DFT results

Task: estimate the r2SCAN+rVV10//rev-vdW-DF2 result for the dissociation of adsorbed CHCHCHC into adsorbed CCHCHC and H on Ru(0001) (remark: the same calculation in rev-vdW-DF2 missed its lab check).
Answer: activation barrier relative to the adsorbed reactant 0.32 eV